DFT results

Compound	Space group	Functional	Result
CdTa(BF4)F6	P21/c	r2SCAN	electric field gradient Vzz at Cd 3.04 ×10²¹ V/m²; quadrupole asymmetry parameter for cadmium 0.91; electric field gradient Vzz at Ta 9.41 ×10²¹ V/m²; quadrupole asymmetry parameter for tantalum 0.76; magnitude of CQ(Ta) 722 MHz; position of the highest-frequency peak in the tantalum NQR spectrum 145 MHz
monoclinic Fe3 Ni4 Zr2	C2/m	r2SCAN	single-crystal elastic constant C46 6.9 GPa